First-principles data

With PET-MAD-S 1.6 (machine-learned potential), we obtain for NbBi (I4₁md) a ΔEf of 0.2 eV atom⁻¹.

Calculations on PtNiGeSi (Pmn2₁) with PW91 yield a near-Fermi-level density of states (DOS, window half-width ≈ 0.2 eV) of 0.311 states/eV per atom.

With PBE+U, we obtain for Na₂Mn₃TaO₈ (P6₃mc) a volume per atom of 12 Å3/atom.

With GGA-PBE, we obtain for Hf4ZrN5 (R-3m) (-1.5% biaxial strain in the (0001) plane, other dimensions held) a near-Fermi-level density of states (DOS, window half-width ≈ 0.2 eV) of 0.307 states/eV per atom, a strain-induced change in total energy of 10.37 meV per atom and a mean in-plane stress σ∥ (positive = tensile) of -9.837 GPa.

With r²SCAN+SOC, we obtain for Sc₂PbHfO₆ (R3̄) (at 3 GPa) an average electron effective mass of 1.29 m_0.

Calculations on TaMoN2 (P-6m2) with GGA-PBE yield a calculated density of 12.05 g/cm3, an average nearest-neighbour interatomic distance of 2.199 Å, a unit cell dimension a of 2.918 Å, a lattice parameter c of 11.40 Å and an average distance from the Ta site to its 6 nearest neighbors of 2.224 Å.

With GGA-PBEsol, we obtain for Ge₉Si (I4̄m2) (+2.4% biaxial strain in the (001) plane, other dimensions held) a strain-induced change in total energy of 11.66 meV per atom and a mean in-plane stress σ∥ (positive = tensile) of 3.469 GPa.

Calculations on In4P3As (Amm2) with r²SCAN+rVV10 yield a volume per atom of 26 Å3/atom.

Calculations on Si8CGe7 (C2) with GFN1-xTB (tight binding) yield a volume per atom of 21 Å3/atom.

With GGA-PBEsol, we obtain for Mg₃ZnO₄ (P4/mmm) a calculated density of 4.445 g/cm3, an average nearest-neighbour interatomic distance of 2.102 Å, a unit cell dimension a of 2.991 Å, a lattice parameter c of 8.447 Å and a shortest interatomic distance involving Zn of 2.115 Å.

With GGA-PBE, we obtain for Sn3GeO8 (Immm) (+2.25% shear strain between [010] and [100]) a strain-induced change in total energy of 1.940 meV per atom and a shearing stress (τ) of 2.338 GPa.

With MACE-MPA-0 (machine-learned potential), we obtain for GaAl₂Sb₃ (I4̄m2) a lowest zone-centre optic mode frequency (negative when imaginary) of 59.63 cm⁻¹.

Calculations on Co₄FePt₃ (I4/mmm) (+2% biaxial strain in the (001) plane) with GGA-PBEsol yield a theoretical band gap of 0.0 eV.

Calculations on CaLaNi2O5 (P4/mmm) with PBE+U yield a largest local magnetic moment (spin contribution) of 1.550 μ_B.

With HSE, we obtain for Cd₂SeTe (P3m1) (+3% biaxial strain in the (0001) plane) a theoretical min. direct gap of 1.060 eV.

With PBE+U, we obtain for RbNiRe₂O₈ (P3̄) a unit cell dimension a of 5.582 Å and a lattice parameter c of 8.004 Å.